First-principles data

We ran r2SCAN on NiPt5Ga2 (Pbam, orthorhombic) and found that its net magnetization is 0.17 μ_B/atom. We ran r2SCAN + SOC on TiOCl3 (P21, monoclinic) and found that its spin-splitting energy ΔE (VB) is 7 meV and its spin-orbit-induced spin splitting in the conduction band is 0.00 meV.